Computed values

| crystal | space group | case | theory | result |
|---|---|---|---|---|
| Ga<sub>2</sub>InSb<sub>3</sub> | Pmm2, #25 | - | r2SCAN | minimum optical phonon frequency ω<sub>min</sub> at the Γ point (imaginary modes negative) 38.33 cm-1; lattice thermal conductivity at 300 K, averaged over x, y and z 13.76 W/(m·K); mean phonon thermal conductivity κ<sub>ph</sub> at 300 K, excluding phonon-isotope scattering 13.89 W/(m·K) |
| rhombohedral Sb | - | under biaxial strain of -1% in the (11-20) plane | HSE06 | minimum optical phonon frequency ω<sub>min</sub> at the Γ point (imaginary modes negative) 123.6 cm-1 |
| tetragonal PbBaO<sub>3</sub> | I4/mcm, #140 | - | PBEsol | minimum optical phonon frequency ω<sub>min</sub> at the Γ point (imaginary modes negative) -59.48 cm-1 |
| SnCaC<sub>4</sub>N<sub>4</sub>S<sub>4</sub> | C2, #5 | - | PBEsol | minimum optical phonon frequency ω<sub>min</sub> at the Γ point (imaginary modes negative) 47.70 cm-1; average high-frequency dielectric constant 5.381; static refractive index n(0) averaged over directions 2.320 |